Computed values

When substitutional Cd on the Y site (Cd_Y) in scheelite-type VYO4 (1 in 4) is calculated with r2SCAN meta-GGA, the calculated E_LUMO − E_HOMO is 0.000 eV.
We ran DD-RSH-CAM on a neutral missing Br atom (v_Br) (site 1 of 3) in orthorhombic GaCsBr4 [Pnma] (24-atom cell) (remark: doubtful) and found that its calculated largest spacing between adjacent energy levels near the Fermi level is 3.328 eV.
When monoclinic Zr5Se2S2 [C2/m] is calculated with SOGGA11 (remark: doubtful: it includes the strain energy of another functional's geometry), the ΔH_f is -1.34 eV atom⁻¹.
We ran DFT (PBEsol) on trigonal Al2Ti8C3N3 [P3m1] and found that its elastic constant C33 is 333.0 GPa, its elastic constant C44 is 139.3 GPa and its ν_VRH is 0.213.
When HfTi5NbN7 [Imm2] is calculated with HSE06 hybrid DFT, the ΔH_f is -1.70 eV atom⁻¹.
We ran DFT-LDA on the (100) surface of InGa2Al2P5 [I-4m2] (5.9 Å film) and found that its ionization potential (IP) is 5.42 eV.
We ran r²SCAN+SOC on monoclinic ZnPtSr2(010) surface [P2_1/m] (8.8 Å film) and found that its vacuum work function is 2.72 eV.
We ran PBEsol+D3(BJ) on an atomically thin sheet of monoclinic GaIn5TeSe5 [Cm] (1 layer) (remark: doubtful: it includes the strain energy of another functional's geometry) and found that its ΔH_f is -0.29 eV atom⁻¹.
We ran DD-r²SCANH on monoclinic Pb4Sr2I5Br7 [Pm] and found that its calculated bandgap energy is 3.86 eV.
We ran PBEsol+SOC on Ti2Fe3Pt4 [C2/m] and found that its net spin moment is 0.82 μB/atom.
When substitutional Co on the Pt site (Co_Pt) (site 2 of 2) in orthorhombic Pt3Si (1 in 24) is calculated with HSE06 hybrid DFT (remark: doubtful: it includes the strain energy of another functional's geometry), the substitution energy E_sub is 0.19 eV.
We ran r2SCAN meta-GGA on tetragonal RuZr4(100) surface [I4/m] (11.7 Å film) and found that its calculated bandgap energy is 0.00 eV.
We ran MACE-MPA-0 (machine-learned potential) on monoclinic LuY3Ca2O8 [Cm] and found that its incompressibility is 120 GPa.
When N substituting for C in U2RuC2 [I4/mmm] (1 in 10) is calculated with DFT-LDA, the density of states N(E) averaged over approximately E_F ± 0.4 eV is 1.626 states/eV per atom, the net μ_spin per cell is 0.001 Bohr magnetons and the largest single-site spin moment (m_max) is 0.000 Bohr magnetons.
We ran mBEEF on the (100) surface of SrS3 [P-421m] (10.0 Å film) and found that its ionization potential (IP) is 5.62 eV.
When Au6Ag2Zn3 [C2/m] is calculated with r²SCAN+SOC, the density of states N(E) averaged over approximately E_F ± 0.4 eV is 0.252 states/eV per atom.